Calculations on the dissociative step CoH → Co + H with all species adsorbed on Co/Si-terminated CoSi2(110) with rev-vdW-DF2 yield a breaking Co-H bond distance at the TS of 2.64 angstrom, an imaginary frequency of the transition state (magnitude, rigid slab) of 144 cm^-1, a q_ads(TS), net Bader charge of -0.48 e and a ZPE(TS) − ZPE(reactant state) of -0.04 eV.